* ordered GaP0.25As0.75 (Pmm2, no. 25), neutral As on the P site (As(P)), 32-atom cell, chemical potentials of the pure elements: PET-OMat-S (machine-learned potential) defect formation enthalpy ΔH_f 0.2 eV
* As1 Nb1 P1 Ta1 (Imm2, no. 44): DFT-LDA ΔE_f -0.9 eV atom⁻¹
* 4H-Ag (P63/mmc, no. 194), (0001) surface, 4.7-Å-thick slab: DFT (PBE) (remark: doubtful) density of states within about 0.2 eV of the Fermi energy 0.286 states/eV per atom
* chromatite (CaCrO4), (1 1 0) surface, 5.2-Å-thick slab: MS2 (remark: doubtful: it includes the strain energy of another functional's geometry) surface energy γ 0.5 J/m2
* Ba2 Si6 Sr1 (P-3m1, no. 164): DFT-LDA density of states within about 0.2 eV of the Fermi energy 0.306 states/eV per atom
* K1 Na1 Se1 (F-43m, no. 216), (1 1 0) surface, 12.9-Å-thick slab: HSE06@PBE theoretical min. direct gap 2.783 eV
* C3 Si5 (P1, no. 1), neutral C on the Si site (C(Si)) (next to 3 C), 32-atom simulation cell: DFT-LDA density of states within about 0.4 eV of the Fermi energy 0.114 states/eV per atom
* α-quartz GeO2, (0001) surface, 9.4-Å-thick slab: DFT-LDA EA 5.4 eV
* As1 F6 Rb1 (R-3, no. 148): HSE06@PBE theoretical min. direct gap 8.088 eV
* Ga3 N2 P1 (P3m1, no. 156): DFT (PBEsol) unit-cell edge length a 3.384 Å, unit-cell edge length c 16.92 Å
* fcc Ti, neutral N interstitial defect (N(i)), 27-atom cell, chemical potentials of the pure elements: DFT (PBE) defect formation enthalpy ΔH_f -3.8 eV
* Al1 In2 N5 Sc2 (C2/m, no. 12), neutral Al on the In site (Al(In)), 30-atom cell, chemical potentials of the pure elements: PET-OMat-S (machine-learned potential) defect formation enthalpy ΔH_f -2.6 eV
* Cu1 Rh1 (P-6m2, no. 187): DFT-LDA magnetic moment 0.1 μ_B/atom
* Cs4I3Br (Im-3m): DFT (PBE) unit-cell edge length a 9.207 Å
* Mo1 Re1 S4 (Pm, no. 6), two-dimensional structure, 1 monolayer: DFT (PBE) density of states within about 0.2 eV of the Fermi energy 0.509 states/eV per atom
* VTaNbC3 (P3m1), Ti substituting for Nb, 1 in 4: revTPSS (remark: doubtful: the cells may differ in a second way, such as a distortion that only some of them made, so their differences needn't come from the stated change) density of states within about 0.4 eV of the Fermi energy 0.370 states/eV per atom